First-principles data

orthorhombic Ta2NbWCu2 (Cmmm, #65), on the lattice of Ta2NbWRu2 / rev-vdW-DF2 / DOS near EF (about ±0.2 eV) 0.618 states/eV per atom
orthorhombic CaYC4 (Cmmm, #65), +3% uniaxial strain along [001], other dimensions held / HSE06 hybrid DFT / DOS near EF (about ±0.2 eV) 0.133 states/eV per atom / strain energy 5.715 meV per atom / stress along the uniaxial loading direction (positive for tension) 4.050 GPa
orthorhombic WAlO4 (Cmmm, #65), -3% uniaxial strain along [001] / DFT (PBEsol) / DOS near EF (about ±0.2 eV) 0.203 states/eV per atom / strain energy 11.49 meV per atom / stress along the uniaxial loading direction (positive for tension) -12.81 GPa
trigonal Pd2Sn3 (P-3m1, #164), on the lattice of Pd2Ga3 / HSE06 hybrid DFT / DOS near EF (about ±0.2 eV) 0.334 states/eV per atom
cubic trivanadium silicide / HISS / DOS near EF (about ±0.2 eV) 0.857 states/eV per atom
cubic Ba2ErBiO6 (Fm-3m, #225) / WC / DOS near EF (about ±0.2 eV) 1.425 states/eV per atom / spin polarisation in the vicinity of the Fermi level -100 % / highest spin moment of any atom 2.855 μ_B
rhombohedral Al5P3NSb (R3m, #160) / SOGGA / DOS near EF (about ±0.2 eV) 0.115 states/eV per atom
Ta2AgPdAl2 (C2/m) / DFT (PBEsol) / DOS near EF (about ±0.2 eV) 0.663 states/eV per atom / G_VRH 95.25 GPa / E_VRH 243.6 GPa / νH 0.279 / longitudinal acoustic velocity (polycrystalline average) 5.275 km/s / speed of sound (shear waves, polycrystal) 2.922 km/s
rhombohedral V2CuC (R-3m, #166) / DFT-LDA / DOS near EF (about ±0.2 eV) 0.761 states/eV per atom / average electron speed at the Fermi level 2.775 10⁵ m/s
Mo3W5 (Pmm2) / BLYP / DOS near EF (about ±0.2 eV) 0.429 states/eV per atom
rhombohedral Hf2GaC (R-3m, #166) / WC / DOS near EF (about ±0.2 eV) 0.276 states/eV per atom / average electron speed at the Fermi level 6.150 10⁵ m/s
trigonal Ta5W (P-3m1, #164) / r2SCAN meta-GGA / DOS near EF (about ±0.2 eV) 1.093 states/eV per atom
Ti3Te (Pm-3m) / HSE06 hybrid DFT / DOS near EF (about ±0.2 eV) 0.861 states/eV per atom
hexagonal Ni5In (P-62m, #189) / HSE06 hybrid DFT / DOS near EF (about ±0.2 eV) 0.329 states/eV per atom / spin polarisation in the vicinity of the Fermi level -25.55 % / highest spin moment of any atom 0.888 μ_B
YTi2InC (P4/mmm) / N12 / DOS near EF (about ±0.2 eV) 0.819 states/eV per atom
orthorhombic Sc3TaN4 (Cmmm, #65) / HSE06 hybrid DFT / DOS near EF (about ±0.2 eV) 0.183 states/eV per atom
tetragonal Sr2Fe2OSe2F2 (I4/mmm, #139) / DFT-LDA / DOS near EF (about ±0.2 eV) 0.462 states/eV per atom / spin polarisation in the vicinity of the Fermi level -71.77 % / highest spin moment of any atom 3.466 μ_B
GeSi5C2 (Pmm2), +3.6% uniaxial strain along [100] / r2SCAN meta-GGA / DOS near EF (about ±0.2 eV) 0.042 states/eV per atom / strain energy 13.15 meV per atom / stress along the uniaxial loading direction (positive for tension) 7.614 GPa
rhombohedral NiAuIn2 (R3m, #160) / DFT-LDA / DOS near EF (about ±0.2 eV) 0.501 states/eV per atom / average electron speed at the Fermi level 6.115 10⁵ m/s
Ca3MgO (Pm-3m), on the lattice of Ba3MgO / BLYP / DOS near EF (about ±0.2 eV) 0.616 states/eV per atom
tetragonal Fe2CuAl3 (P4/mmm, #123), -1.5% uniaxial strain along [110] / TM / DOS near EF (about ±0.2 eV) 0.764 states/eV per atom / spin polarisation in the vicinity of the Fermi level -19.20 % / highest spin moment of any atom 0.123 μ_B
cubic Cu7Ge (Fm-3m, #225), +2.25% shear strain between [110] and [001] / BEEF-vdW / DOS near EF (about ±0.2 eV) 0.270 states/eV per atom / strain energy 1.459 meV per atom / τ 1.647 GPa
IrGe2 (P6/mmm) / LAK / DOS near EF (about ±0.2 eV) 0.834 states/eV per atom / total energy with respect to the Fm-3m structure 976.8 meV per atom
tetragonal SrAgAuGe2 (I-4m2, #119) / AM05 / DOS near EF (about ±0.2 eV) 0.308 states/eV per atom